Within rev-vdW-DF2, trigonal SnZrWSe6 (P3m1) (at a pressure of 2 GPa) is found to have a volume of 22.7 Å3/atom.
monoclinic ordered Hf0.5Zr0.5O2 (P2_1) was studied in PBEsol, where its volume equals 11.5 Å3/atom.